{"formula": "rock-salt hafnium carbide", "case": "+0.5% uniaxial strain along [110]", "xc": "PET-OMat-S (machine-learned potential)", "remark": "without LO-TO splitting", "highest zone-center phonon frequency [cm-1]": 368}
{"formula": "CuInSiS4", "sg": "I-4", "case": "+0.5% biaxial strain in the (001) plane", "xc": "r²SCAN", "remark": "without LO-TO splitting", "highest zone-center phonon frequency [cm-1]": 521}
{"formula": "Hg4SiGe3", "sg": "R3m", "xc": "PET-OMat-S (machine-learned potential)", "remark": "without LO-TO splitting", "highest zone-center phonon frequency [cm-1]": 385}
{"formula": "Cs2Cu2Cl2IBr", "sg": "Amm2", "case": "+3% uniaxial strain along [001]", "xc": "r²SCAN", "remark": "without LO-TO splitting", "highest zone-center phonon frequency [cm-1]": 241}